Within RPBE ΔSCF on r2SCAN+rVV10 geometries, a surface Pt atom (bonded to 9 Pt, and to Cl of the adsorbate; level with the adsorbate-free surface's top heavy atom; one of 6 alike) beside the adsorbed product of the step WCl4* → WCl3* + Cl* (earlier: WCl5 dissociates at its bond to Cl) on clean Pt(111) (coverage 0.94 × 10¹⁴ cm⁻²) (remark: its lab check passed, but had no case like this; the program warned about the relaxation's electronic state; the product may have lower forms) is found to have a Pt 4f7/2 BE (vs. E_F, one-point calibration to experiment) of 70.92 eV and a ΔBE(Pt 4f7/2) vs. the substrate peak of -0.14 eV.